Simulation summary

According to r2SCAN with spin–orbit coupling + Boltzmann transport, Li₂IrIn [F4̄3m] (remark: the same calculation in r2SCAN missed its lab check) has a phonon-limited resistivity at 295 K of 9.17 μΩ cm, a phonon-limited resistivity at 373 K of 11.9 μΩ cm and a phonon-limited resistivity at 673 K of 22.1 μΩ cm.
At the PBEsol + Boltzmann transport with electron-phonon scattering level, fluorite-type lutetium dihydride (remark: the same calculation in r2SCAN missed its lab check) shows a phonon-limited resistivity at 295 K of 11.4 μΩ cm and an electron mean free path at 295 K, as ρλ over the phonon-limited resistivity of 12.0 nm.
At the RPBE + Boltzmann transport with electron-phonon scattering level, AuCu3-type YIn₃ (remark: the same calculation in r2SCAN missed its lab check) shows a phonon-limited resistivity at 295 K of 15.3 μΩ cm and an electron mean free path at 295 K, as ρλ over the phonon-limited resistivity of 7.61 nm.
According to RPBE + Boltzmann transport, L12 Zr₃Al (remark: the same calculation in r2SCAN missed its lab check) has a phonon-limited resistivity at 295 K of 34.7 μΩ cm, a phonon-limited resistivity at 373 K of 44.8 μΩ cm and a phonon-limited resistivity at 673 K of 84.3 μΩ cm.
At the r2SCAN + Boltzmann transport with electron-phonon scattering level, LaNi [Cmcm] (a < c < b) (remark: this method missed its lab check) shows a phonon-limited resistivity at 295 K (along a) of 38.4 μΩ cm, a phonon-limited resistivity at 295 K (along b) of 82.6 μΩ cm, a phonon-limited resistivity at 295 K (along c) of 31.6 μΩ cm, a phonon-limited resistivity at 295 K (from the conductivity's mean over directions) of 43.0 μΩ cm and an electron mean free path at 295 K, as ρλ over the phonon-limited resistivity of 2.69 nm.
At the PBEsol + Boltzmann transport with electron-phonon scattering level, body-centered cubic elemental sodium shows a phonon-limited resistivity at 295 K of 3.61 μΩ cm and an electron mean free path at 295 K, as ρλ over the phonon-limited resistivity of 38.6 nm.
According to r2SCAN + Boltzmann transport, 4H-Ag [P63/mmc] has a phonon-limited resistivity at 295 K (along a) of 1.94 μΩ cm, a phonon-limited resistivity at 295 K (along c) of 1.86 μΩ cm and a phonon-limited resistivity at 295 K (averaged over directions) of 1.91 μΩ cm.
According to r2SCAN + Boltzmann transport, Sc₃MgRu₂ [P4/mmm] (remark: this method missed its lab check) has a phonon-limited resistivity at 295 K (along a) of 12.6 μΩ cm, a phonon-limited resistivity at 295 K (along c) of 10.3 μΩ cm and a phonon-limited resistivity at 295 K (averaged over directions) of 11.7 μΩ cm.
At the RPBE + Boltzmann transport level, Ag₂ScAl [Fm3̄m] (remark: the same calculation in r2SCAN missed its lab check) shows a phonon-limited resistivity at 295 K of 19.6 μΩ cm, a phonon-limited resistivity at 373 K of 25.0 μΩ cm and a phonon-limited resistivity at 673 K of 44.9 μΩ cm.
According to PBEsol + Boltzmann transport with electron-phonon scattering, β-nickel monohydride (remark: the same calculation in r2SCAN missed its lab check) has a phonon-limited resistivity at 295 K of 4.01 μΩ cm and an electron mean free path at 295 K, as ρλ over the phonon-limited resistivity of 17.2 nm.
According to r2SCAN + Boltzmann transport with electron-phonon scattering, Ti2Cu [I4/mmm] (remark: this method missed its lab check) has a phonon-limited resistivity at 295 K (along a) of 25.0 μΩ cm, a phonon-limited resistivity at 295 K (along c) of 28.3 μΩ cm, a phonon-limited resistivity at 295 K (from the conductivity's mean over directions) of 26.0 μΩ cm and an electron mean free path at 295 K, as ρλ over the phonon-limited resistivity of 6.64 nm.
At the r2SCAN + Boltzmann transport level, L12 ScRh₃ (remark: this method missed its lab check) shows a phonon-limited resistivity at 295 K of 14.1 μΩ cm, a phonon-limited resistivity at 373 K of 17.8 μΩ cm and a phonon-limited resistivity at 673 K of 31.5 μΩ cm.